{"compound": "TaVSi", "space_group": "P-62m, no. 189", "method": "SevenNet-l3i5 (machine-learned potential)", "mean atomic volume [Å^3/atom]": 15}
{"compound": "Sc4Cr2MnReC2Si4", "space_group": "P1, no. 1", "method": "r²SCAN", "remark": "doubtful", "E_f [eV/atom]": -0.6}